First-principles data

fcc Zr was studied in LDA, where its DOS within ~0.2 eV of EF equals 1.373 states/eV per atom, its mean carrier speed at the Fermi energy equals 5.288 10⁵ m/s, its direction-averaged Drude plasma frequency equals 7.129 eV and its orientation-averaged ρλ product equals 5.555 10⁻¹⁶ Ω m².
Within PBE, cubic Mo3Ni (Pm-3m) is found to have a DOS within ~0.2 eV of EF of 0.860 states/eV per atom and a mean carrier speed at the Fermi energy of 5.040 10⁵ m/s.
rock-salt ScAs (at 5 GPa) was studied in PBEsol, where its DOS within ~0.2 eV of EF equals 0.138 states/eV per atom, its isotropic shear modulus μ (Hill approximation) equals 63.86 GPa, its E_VRH equals 161.1 GPa, its c11 equals 263.7 GPa, its c12 equals 36.84 GPa and its c44 equals 42.60 GPa.
trigonal Ti2PtAl (P3m1) was studied in PBE+rVV10L, where its DOS within ~0.2 eV of EF equals 0.771 states/eV per atom and its mean carrier speed at the Fermi energy equals 2.476 10⁵ m/s.